Simulation summary

* NaAg2 (Fd-3m): DFT (PBEsol) energy of formation -0.05 eV/atom
* Ge₃C (#156): DFT (PBE) energy of formation 0.99 eV/atom
* Be₄TeO₇ (#216): DFT (r2SCAN) energy of formation -2.41 eV/atom
* Mo₃Ru₃Ge₂Si (#174): LAK (remark: doubtful: it includes the strain energy of another functional's geometry) energy of formation -0.11 eV/atom
* CuH₂OCl (#63): DFT (PBEsol) energy of formation -0.74 eV/atom
* FeSi-type OsSi (#198): DFT (PBE) energy of formation -0.33 eV/atom; vs expt.: formation enthalpy -65.2 kJ/mol (298 K)
* PtTa2S4Se2, sheet: DFT (PBEsol) energy of formation -0.83 eV/atom
* stishovite (SiO₂) (#136): DFT-LDA energy of formation -3.16 eV/atom; vs expt.: formation enthalpy -874.4 kJ/mol (stishovite, 298 K)
* Sr₄HgCdGe₂ (#166): DFT (PBEsol) energy of formation -0.53 eV/atom
* perovskite CsCdF₃: DFT (PBE) energy of formation -2.45 eV/atom
* SrHfSe3 (Pm-3m): DFT-LDA energy of formation -1.45 eV/atom
* ScCdInO4 (R3m): DFT (r2SCAN) energy of formation -2.31 eV/atom